Simulation summary

Formula	Space group	Case	Functional	Result
triclinic SnSiGeO6	No. 1	+0.8% (010) biaxial strain	GGA-PBEsol	lattice constant a 4.933 Å; lattice constant b 5.161 Å; unit-cell parameter c 5.818 Å; theoretical density 4.008 g/cm³; average nearest-neighbor distance 1.707 Å; distance from tin to the closest atom in its first coordination shell 1.943 Å
ZrPd2NiGe4	Pm	-	GGA-PBEsol	mean atomic volume 16.2 A^3/atom
monoclinic Ag-In compound AgIn	No. 12	+3% (001) biaxial strain	r2SCAN+SOC	calculated energy band gap 0.00 eV
orthorhombic Mn-Fe-Ni compound MnFeNi6	No. 65	-1.5% (001) biaxial strain	GGA-PBEsol	total magnetic moment per atom 1.20 Bohr magnetons per atom